r2SCAN+U predicts that orthorhombic SrMnTc2O6 (Imm2) has a formation energy of -2.1 eV/atom.
r²SCAN predicts that cubic CaFe3Tc4O12 (Im-3) has a formation energy of -1.7 eV/atom.